DFT results

Within r²SCAN, an O atom (bonded to 1 In and 2 Ga; 2.67 Å from the defect) at an O vacancy holding one H (charge -1; as H on metal; the missing O was bonded to 2 Ga and 1 Zn; nearest metals In at 1.8 Å, Zn at 2.1 Å, Ga at 2.7 Å, In at 3.0 Å and Ga at 3.1 Å) in a-In–Ga–Zn–O with cation ratio In:Ga:Zn = 1:1:2 (remark: such values missed their lab check; a learned potential made the glass; it may ionize in a larger cell; metals trap two of the electrons, and in HSE06 such forms are almost never as stable as charge +1) is found to have a ¹⁷O quadrupole coupling constant (C_Q) of 5.83 MHz and a quadrupole asymmetry parameter η of 0.37. Within transition-state theory on HSE06-D3(BJ)//r2SCAN+rVV10, the reaction OH* + HCOOH → O2CH* + H2O on a-SiO2 (4.1 OH/nm²) (1.45 nm² cell, gas at 10 Pa) (remark: r2SCAN+rVV10 missed its lab check on sticking probabilities; a higher saddle may lie on the way; an unconfirmed saddle; one patch of a glass that a learned potential made; other bonds change too; the slab has a lower form; with estimated vibrations) is found to have a log10(net TOF / s⁻¹) at 150 °C, without competing reactions of -2.6, a log10(net TOF / s⁻¹) at 250 °C, without competing reactions of -2.3, a log10(net TOF / s⁻¹) at 350 °C, without competing reactions of -2.1 and a log10(net TOF / s⁻¹) at 450 °C, without competing reactions of -1.9. Hf(NMe2)4 adsorbed on bare TiN(100) (coverage 0.86 per nm², intact) was studied in vdW-DF2, where its shortest Hf-N bond length between adsorbate and surface equals 2.37 Å. Within transition-state theory with Eckart tunneling on ωB97M-V//ωB97X-D3(BJ), the gas-phase reaction Ru(tmm)(CO)2 + SiH3NHSiH3 → RuH(N(SiH3)2)(tmm)(CO)2 (second reactant: a molecular model of an imide bridge; surface modeled: silicon nitride; tmm: trimethylenemethane) (remark: not checked against measurements; in ωB97M-V at 300 °C it's limited by the product's own Gibbs energy, so only an upper bound; the pair has a much lower bound form, so the molecule may stay on the site instead; a species has a lower, rearranged form; needs a change of spin, so may be far slower; a species is a high-lying triplet, not what would really form) is found to have a log10 k (k in cm³ molecule⁻¹ s⁻¹, 100 °C, singlet path, high-pressure limit) of -36.8, a log10 k (k in cm³ molecule⁻¹ s⁻¹, 200 °C, singlet path, high-pressure limit) of -31.9, a log10 k (k in cm³ molecule⁻¹ s⁻¹, 300 °C, singlet path, high-pressure limit) of -28.6 and a log10 k (k in cm³ molecule⁻¹ s⁻¹, 400 °C, singlet path, high-pressure limit) of -26.3. Within r2SCAN on r2SCAN+rVV10 geometries, an N atom (bonded to 2 C and Si, and to Si of the surface; one of 2 alike) of intact adsorbed SiH(NMe2)3 on pristine p(2×2)-reconstructed Si(100) with buckled dimers (coverage 0.85 per nm²) (remark: at best metastable, as a reacted form is lower) is found to have a Bader effective charge of nitrogen in the ground state of -1.60 e, a Q_Bader of N (final state, incl. core-hole charge) of -1.40 e, a Bader electron gain ΔN of the adsorbate in response to core ionization (overestimates the transferred charge) of 0.24 and a range of initial-state N 1s core-level shifts among like atoms (max − min) of 0.10 eV. An O atom (bonded to 2 In and 2 Ga at 1.86 to 2.42 Å) in low-density non-crystalline InGaZnO4 (mass density 5.24 g/cm³) (defect-free, quenched sample 2) was studied in LAK on r2SCAN geometries (remark: such values missed their lab check; a learned potential made the glass; the sign means little, as η is near 1), where its ¹⁷O quadrupole coupling constant (C_Q) equals -2.52 MHz. Within r2SCAN+rVV10//rev-vdW-DF2, *CNH2 → *CNH + *H over Mo(110) (remark: the same calculation in rev-vdW-DF2 missed its lab check) is found to have a forward activation barrier from the adsorbed reactant of 1.11 eV. The band of the B-F stretch of F bonded to B and Ru (one mode per cell) at the reacting site before the step F* + BF2* → BF3 (earlier: BF3 dissociates at its bond to F) on clean (0001) surface of ruthenium (1.0 nm² cell) was studied in rev-vdW-DF2 (remark: such values missed their lab check in r2SCAN+rVV10), where its ν̃_harm equals 963 cm⁻¹. Within r2SCAN+rVV10, O-doped wurtzite Al0.75Sc0.25N with O on 6.25% of anion sites and charge-compensating vacancies on 2.08% of cation sites ((0001) film at +2% biaxial strain, one quasi-random Al35Sc12N45O3 cell) (remark: the same calculation in HSE06 missed its lab check) is found to have a calculated bandgap energy (counting any defect levels) of 3.57 eV. Within HSE06-D3(BJ)//r2SCAN+rVV10, the (11-20) facet of α-AlF3 (1.39 nm² cell) is found to have a VBM position of the slab on the absolute vacuum scale of -11.74 eV and a CBM of the slab vs. vacuum of -3.20 eV. Within r²SCAN, a freestanding 0.67 nm thick membrane with (111) surface orientation, made of Ta (Im-3m, cubic) (7 atomic layers, 300 K, current along [1-21]) (remark: not checked against measurements; magnetic here, unlike the bulk, perhaps spuriously; functionals differ widely on its moments) is found to have a width-normalized ballistic conductance of 3.89 G₀/nm, an area-specific ballistic conductance G_bal/A of 0.451 ×10¹⁵ S/m², a Sharvin conductance per unit area relative to the bulk value of 0.263, a conductivity normalised by its bulk value at the same constant τ of 0.160 and a ratio of majority-spin to total ballistic conductance of 50 %. interstitial Ag in amorphous Ru80P20 (relaxed from the largest voids, mean over sites) was studied in r²SCAN (remark: a learned potential made the glass), where its Q_B(Ag), relaxed site equals 0.00 e, its V_B(Ag), relaxed site equals 14.2 Å^3, its magnetic moment of Ag at rest equals 0.0 μB and its minimum interatomic distance to Ag at its resting site equals 2.50 Å. Cu(111) with adsorbed RuO4 and no other surface species or termination layer (coverage 1.14 per nm², intact) was studied in vdW-DF2 (remark: the same calculation in r2SCAN+rVV10 missed its lab check), where its adsorption energy, negative when adsorption is favourable equals -2.46 eV. Within ωB97M(2)//PBE0-D3(BJ), the gas-phase reaction AsH2I → AsH2 + I is found to have a bond dissociation energy at 298 K (as an enthalpy) of 201.6 kJ/mol. Within HSE06 on r2SCAN geometries, an O atom (bonded to 1 In, 1 Ga and 2 Zn at 1.89 to 2.25 Å) in amorphous In-Ga-Zn oxide (In:Ga:Zn = 4:2:3) (defect-free, quenched sample 6) (remark: such values missed their lab check; a learned potential made the glass) is found to have a ¹⁷O quadrupole coupling constant (C_Q) of 3.98 MHz. Within optB88-vdW//rev-vdW-DF2, the reaction NHN* → NH* + N* on N-terminated ε-TaN(10-11) (remark: the same calculation in rev-vdW-DF2 missed its lab check) is found to have a forward activation barrier from the adsorbed reactant of 0.76 eV.